{"formula": "BaCaRuInO6", "sg": "F-43m", "xc": "PBEsol", "remark": "not the ground state", "volume [Å3/atom]": 13}
{"formula": "Ce₂Pt₄ZnSn₃", "sg": "P4̄m2", "xc": "PBEsol", "volume [Å3/atom]": 21}
{"formula": "FePdP", "sg": "P4/nmm", "xc": "revTPSS", "density of states N(E) averaged over approximately EF ± 0.2 eV [states/eV per atom]": 0.749, "spin polarization near EF [%]": -64.55, "maximum spin magnetic moment on a single atom [μB]": 0.822}
{"formula": "Nb₄Mo₃Ni₂", "sg": "P3̄m1", "case": "uniaxially strained by -2.25% along [11̄00], zero transverse strain", "xc": "optB86b-vdW", "density of states N(E) averaged over approximately EF ± 0.2 eV [states/eV per atom]": 1.087}
{"formula": "Ta₄Pt₅", "sg": "I4/mmm", "case": "lattice fixed to that of Ta₄Co₅", "xc": "r2SCAN", "average nearest-neighbour interatomic distance [Å]": 2.639, "average distance from the Pt site to its 12 nearest neighbors [Å]": 2.664}
{"formula": "AlBN2", "sg": "Pmm2", "case": "at 6 GPa", "xc": "LDA", "calculated minimum direct energy gap [eV]": 2.906}
{"formula": "CrH₃", "sg": "Pm3̄m", "xc": "optB86b-vdW+U", "density of states N(E) averaged over approximately EF ± 0.2 eV [states/eV per atom]": 0.108, "spin polarization near EF [%]": 12.68, "maximum spin magnetic moment on a single atom [μB]": 3.232}
{"formula": "SrBi₂HfO₆", "sg": "R3", "xc": "v2-sregTM", "hole eff. mass (directional harmonic avg.) [m0]": 3.554, "median energy of optical transitions [eV]": 6.318}
{"formula": "Mo₇Co₆", "sg": "R3̄m", "case": "uniaxially strained by +3% along [11̄00]", "xc": "r2SCAN", "unit cell dimension c [Å]": 25.48, "ρ [g/cm^3]": 10.04, "average nearest-neighbour interatomic distance [Å]": 2.451, "shortest Co nearest-neighbour distance [Å]": 2.307, "maximum distance from Co to its first-shell neighbors [Å]": 2.945, "mean transverse strain ε_trans [%]": -0.898}
{"formula": "HfRh₄Ag₂Si", "sg": "P4/mmm", "xc": "r²SCAN+SOC", "density of states N(E) averaged over approximately EF ± 0.2 eV [states/eV per atom]": 0.527}
{"formula": "EuHCl", "sg": "P4/nmm", "case": "-0.5% uniaxial strain along [110]", "xc": "HSE06", "total magnetic moment per atom [μ_B/atom]": 2.3}
{"formula": "Pt₈Pb", "sg": "I4/mmm", "xc": "r2SCAN", "density of states N(E) averaged over approximately EF ± 0.2 eV [states/eV per atom]": 1.064}